V₆Mn₅Co (Immm) was studied in r²SCAN, where its mean Bader basin volume (V) equals 11.0 Å³, its mean Bader basin volume (Mn) equals 14.5 Å³ and its mean Bader basin volume (Co) equals 14.6 Å³.
CsCaMn₂Br₈ (P3̄) was studied in r2SCAN+U+rVV10, where its mean Bader basin volume (Cs) equals 39.7 Å³, its mean Bader basin volume (Ca) equals 13.6 Å³, its mean Bader basin volume (Mn) equals 14.4 Å³ and its mean Bader basin volume (Br) equals 38.9 Å³.
Within r2SCAN+U, RbCrUO₆ (P2₁/c) is found to have a mean Bader basin volume (Rb) of 26.9 Å³, a mean Bader basin volume (Cr) of 7.1 Å³, a mean Bader basin volume (U) of 14.2 Å³ and a mean Bader basin volume (O) of 16.3 Å³.
Within r²SCAN, PtAgAu₂Sn₆ (P2₁/c) is found to have a mean Bader basin volume (Pt) of 24.2 Å³, a mean Bader basin volume (Ag) of 20.8 Å³, a mean Bader basin volume (Au) of 24.8 Å³ and a mean Bader basin volume (Sn) of 23.5 Å³.
Ta3C (R-3m) was studied in r²SCAN, where its mean Bader basin volume (Ta) equals 16.5 Å³ and its mean Bader basin volume (C) equals 10.8 Å³.
Within r²SCAN, SrNi₂P₂ (I4/mmm) is found to have a mean Bader basin volume (Sr) of 18.0 Å³, a mean Bader basin volume (Ni) of 12.2 Å³ and a mean Bader basin volume (P) of 20.7 Å³.
Within r²SCAN, LaYSn₆ (P4/mmm) is found to have a mean Bader basin volume (La) of 22.9 Å³, a mean Bader basin volume (Y) of 17.2 Å³ and a mean Bader basin volume (Sn) of 29.0 Å³.
Within r²SCAN, VMnFe₂ (P4/mmm) is found to have a mean Bader basin volume (V) of 10.4 Å³, a mean Bader basin volume (Mn) of 11.8 Å³ and a mean Bader basin volume (Fe) of 13.3 Å³.